HSE06 ΔSCF gives a Ga atom (bonded to 5 O at 1.84 to 2.11 Å; 6.9 Å into the amorphous InGaZnO4 from the interface) in a stack of a-HfO2 on a-InGaZnO4 (remark: atoms' shifts narrowly missed their lab check; one small model of the interface) a Ga 2p chemical shift from the average binding energy in the bulk-like region of the amorphous InGaZnO4 of 0.25 eV.
r2SCAN+rVV10 predicts that lone potassium adatom on suspended monolayer 1H-WS2 with one W and three of its coordinating S atoms missing, cut from the upper surface (adsorbed from above) (remark: this method missed its lab check) has an out-of-plane position relative to the sheet center plane of 3.09 Å.
ωB97M-V/SMD//B3LYP-D4 gives aqueous-phase Al–O bond breaking by the HF2⁻ anion in aluminum silicate modeled by the Al(OH)2(H2O)-OSi(OH)3 cluster (3 added explicit waters, c(etchant) = 1 mol/L, via initial addition of the new group to the metal) (remark: this method missed its lab check; in ωB97M-V/SMD it lies below a neighboring minimum, so is no barrier from that side; includes the metal's uptake of water; the metal may hold too few waters; forms with a further bridge, which can be much lower, were left out) a ΔG(TS4) vs. separated reactants (Al–O cleavage, 25 °C) of -46.8 kJ mol⁻¹.
LDA on r2SCAN+rVV10 geometries gives a vacuum-separated HfO2 (001) slab containing 6 cation planes and constructed from the non-centrosymmetric orthorhombic structure (space group Pca2_1) (polar axis [001], 2 H2O added to each side of the 26 Å² surface cell, positive and negative refer to the as-cut polarization) (remark: the same calculation in r2SCAN+rVV10 missed its lab check; the film left that phase as it relaxed, and what it became depends on the search; rough, as the bare film leaves this phase) a reaction energy per H2O taken up by the bare film (negative if exothermic) of -2.075 eV.
RPBE//r2SCAN+rVV10 gives the reaction O-Hf(C5H5)(NMe2)2* + NH2 → O-Hf(C5H5)(NMe2)(NMeCH2)* + NH3 (hydrogen abstraction by a radical; following O-H* + HfCp(NMe2)3 → O-Hf(C5H5)(NMe2)2* + HNMe2; the grafted Hf is bonded to one O of the surface) on low-cristobalite SiO2(101) with 4.9 single silanol groups per square nanometre (1.63 nm² supercell) (remark: not checked against measurements) a reactant adsorption energy (negative if bound) of 0.02 eV, a net reaction energy including product desorption, from separated reactants to separated products of -0.86 eV, a reaction energy at the most stable site found, from separated reactants to separated products of -0.92 eV, an E_rxn with the gaseous product still adsorbed, relative to the separated reactants of -0.76 eV and an energy required to desorb the gaseous product of -0.10 eV.
DFT-HSE06 predicts that an interstitial Cu atom (Cu_i) in cubic boron monophosphide (remark: a lower state may be missing; this method missed its lab check) has a highest stable charge state of 1 e and a lowest stable charge state of 0.00 e.
ωB97M-V//ωB97X-D3(BJ) predicts that the gas-phase ion-pair formation e⁻ + InMeF(dmp) → InF(dmp)⁺ + CH3⁻ + e⁻ (dmp: 3-dimethylaminopropyl) (remark: not checked against measurements) has a thermochemical threshold at 0 K of 8.72 eV.
r2SCAN-D4//ωB97X-D3(BJ) predicts that the gas-phase ion-pair formation e⁻ + GaH3(py) → GaH3⁻ + pyridine⁺ + e⁻ (py: pyridine) (remark: not checked against measurements) has a thermochemical threshold at 0 K of 9.38 eV.
harmonic transition-state theory on optB88-vdW//rev-vdW-DF2 predicts that the reaction AlH* → Al* + H* on the Al/Co-terminated CoAl(110) surface (remark: the same calculation in rev-vdW-DF2 missed its lab check on barriers) has a log10 of the rate constant of the forward reaction in s⁻¹ at 200 °C of 11.1, a log10 of the rate constant of the forward reaction in s⁻¹ at 300 °C of 11.4, a log10 of the rate constant of the forward reaction in s⁻¹ at 400 °C of 11.7 and a log10 of the reverse rate coefficient in s⁻¹ per surface site at 300 °C, for unit coverages of the reacting species of 10.1.
RPBE-D3//r2SCAN+rVV10 predicts that CF2 adsorbed on Si(100)-(2×1), with one H on each dimer atom (coverage 0.85 per nm², intact) (remark: not checked against measurements; at best metastable, as a reacted form is lower in r2SCAN+rVV10) has an adsorption energy (negative if bound) of -0.09 eV.
optB86b-vdW on r2SCAN geometries gives Ag on Ni's site in NiAl (Pm-3m) (rich limits set by the pure elements or spontaneous vacancies, ignoring other compounds) (remark: not checked against measurements) an E_sol(Ag), Ni-rich, μ_Ag = E_bulk(Ag) of 1.68 eV and an E_sol(Ag), Al-rich, μ_Ag = E_bulk(Ag) of 0.62 eV.
DFT-HSE06 gives model 2 of an O vacancy with added 2 H near the a-SiO2/a-InGaZnO4 interface (distance from interface 1 into the amorphous InGaZnO4: 6.6 Å) (remark: one site in one model; the passivant doesn't stay bonded at the defect; includes a wider rearrangement of the stack; an unsure charge correction; not checked against measurements) an energy released on binding 2 free H atoms, for EF = E_CBM of amorphous InGaZnO4 of 8.00 eV.
r2SCAN+rVV10 with HSE06 band edges predicts that S at the P position (SP) in ordered InAs0.25P0.75 (P-43m, no. 215) (chemically ordered alloy, growth conditions giving the lowest formation energy, Δμ(S) = -1.04 eV, Δμ(P) = -0.33 eV with respect to elemental S and P) (remark: not checked against measurements) has an E_f(q = +1, EF = E_VBM) of -0.68 eV and a defect formation energy E^f for a mid-gap Fermi level of -0.11 eV.
DFT-HSE06 predicts that the N–As complex (N_i–As_Si) in 4H-carborundum (4H polytype, charge +1, spin 1/2, on the quasi-cubic site of Si, about C1 symmetry, nucleus: C with 1 N at 1.35 Å, 1 Si at 1.80 Å and 1 As at 1.84 Å, with the most spin) has a ¹³C hyperfine tensor eigenvalue with the smallest absolute value of 8.90 MHz, an intermediate-magnitude principal value of the ¹³C hyperfine tensor of 11.6 MHz, a largest-magnitude principal value of the ¹³C hyperfine tensor of 208 MHz and a part of the ¹³C hyperfine constant a_iso due to core-electron spin polarization of -77.3 MHz.
DFT-r2SCAN predicts that an O atom (bonded to 3 In and 1 Ga; 3.45 Å from the defect) at an O vacancy (charge 0; the missing O was bonded to 1 In, 1 Ga and 2 Zn; nearest metals Zn at 1.5 Å, Ga at 1.7 Å, In at 1.9 Å, Zn at 2.6 Å and Zn at 3.6 Å) in amorphous phase of In-Ga-Zn-O with 2:1:2 cation stoichiometry (remark: not checked against measurements; a learned potential made the glass; with the core hole its sign may differ) has an initial-state O 1s core-level binding energy shift relative to the O average in the defect-free film of -0.03 eV and an initial-state contribution to the O 1s binding energy shift, referenced to the same atom with no defect present of -0.13 eV.
ωB97X-D3(BJ) predicts that gaseous VO2F (name: fluorodioxovanadium) has a V–O distance (center to ligand) of 1.567 Å, a V–F distance of 1.765 Å, an angle subtended at V by F and O of 121 deg and an O–V–O angle of 111 deg.
DFT-r2SCAN gives an unsaturated bond on a Ge atom bonded to three O atoms, close to the interface of GeO2 on Ge(001) (3.7 Å into the amorphous GeO2 from interface 2, total charge 0, reaction: Ge-H → bare Ge + H on a nearby anion) (remark: one path at one site in one model; only H's modes are counted; not checked against measurements) a ZPE(TS) − ZPE(initial state), H isotope of -0.091 eV, a ZPE correction to the forward barrier (D) of -0.064 eV, a ΔZPE‡_rev (H) of -0.134 eV, a zero-point vibrational energy correction to the reverse activation barrier, deuterium isotope of -0.095 eV, a zero-point energy of the products minus that of the reactants, with hydrogen of 0.044 eV and a reaction-energy shift from zero-point motion for ²H of 0.031 eV.
HISS predicts that N on O's site in amorphous InGaZnO4 of low density (4.75 g/cm³) (at an O site originally bonded to Ga at 1.83 Å, In at 2.10 Å, In at 2.21 Å, Fermi level at the conduction band minimum, against ½N2 and ½O2) (remark: a learned potential made the glass; not checked against measurements, and a related check on crystals missed; a single hole may be bound too weakly; one site in one model) has an E_form, charge state 0 of 4.68 eV.
rev-vdW-DF2 gives the reaction Rh(acac)2* → Rh(CH3C(O)CHC(CH2)O)(acac)* + H* on Rh(211) (acac: acetylacetonate) (remark: this method missed its lab check) an Ea from the adsorbed reactant of 0.35 eV.
r2SCAN ΔSCF on HSE06 geometries predicts that an O atom (bonded to 1 Si at 1.61 Å and 1 Hf at 1.95 Å with an angle of 145°; 0.7 Å into the amorphous HfO2 from the interface) in a stack of amorphous HfO2 on amorphous SiO2 (model 2) (remark: atoms' shifts narrowly missed their lab check; one small model of the interface) has an O 1s chemical shift from the average binding energy in the bulk-like region of the amorphous HfO2 of -0.15 eV.
scalar-relativistic r2SCAN predicts that an isolated neutral Sc–Mo atom pair (different orbitals for different spins, lowest state found) has a net number of unpaired spins at a separation of 1.2 Å of 1, a net number of unpaired spins at a separation of 1.3 Å of 1, a net number of unpaired spins at a separation of 1.4 Å of 1, a net number of unpaired spins at a separation of 1.5 Å of 1, a net number of unpaired spins at a separation of 1.6 Å of 1 and a net number of unpaired spins at a separation of 1.8 Å of 3.
DD-PBE0 on HSE06 geometries gives the vacancy–Si complex (VGa–SiGa) in wurtzite gallium(III) nitride (P6_3mc, no. 186) (charge 0, spin 1, about C1 symmetry, nucleus: Ga with 4 N at 1.92 to 1.95 Å, 1.92 Å from the atom with the most spin) (remark: the ground state is unsure) a ⁶⁹Ga quadrupole coupling constant of 11.4 MHz and a Voronoi atomic spin population ρ of -0.005 electrons.
DFT-PBEsol gives a single Cu adatom at an In-substituted B-type step of Cu(111), with every second edge atom replaced by In (remark: the adatom is metastable, as it's lower once it enters or rearranges the surface; the added element's arrangement is assumed) a ΔE(terrace → step foot) of -0.636 eV.
r2SCAN+rVV10 predicts that polar orthorhombic (Pca21) ZrO2 with Ce on 6.25% of the cation sites ((111) film at +2% biaxial strain, one quasi-random Zr30Ce2O64 cell, uniform polarization reversal with the polar and spacer layers swapping roles) has a volume per cation at the transition state of 34.98 Å3 and a computed band-gap energy (at the transition state) of 2.53 eV.